Q: What does r2SCAN+rVV10 give for a top Zn atom (originally bonded to 4 F and 1 O) carrying 1 THF on fluorinated wurtzite ZnO(10-10), with 11.9 F per nm² (1.34 nm² cell) (remark: the surface is metastable, as it has a lower form)?
A: The Bader net atomic charge (NAC) of Zn is 1.47 e, the Q_Bader(ligands, total) is 0.08 e, the displacement of the Zn atom away from the surface is 0.26 Å, the minimum Zn-surface bond length is 1.95 Å and the number of surface bonds retained by the Zn atom is 4.